Simulation summary

Ca3RhBi3 (C2/m) by r2SCAN+rVV10 → mean Bader basin volume (Ca) 15.4 Å³, mean Bader basin volume (Rh) 26.9 Å³, mean Bader basin volume (Bi) 40.9 Å³